Calculated properties

HSE06 with spin–orbit coupling predicts that the ZnO–Mg0.375Cd0.25Zn0.375O heterointerface, coherently strained to (0001)-oriented Cd0.25Zn0.75O has a conduction band discontinuity ΔEc (positive if higher in Mg0.375Cd0.25Zn0.375O) of -0.0261 eV, a theoretical band gap Eg of ZnO of 2.47 eV and a theoretical band gap Eg of Mg0.375Cd0.25Zn0.375O of 2.70 eV.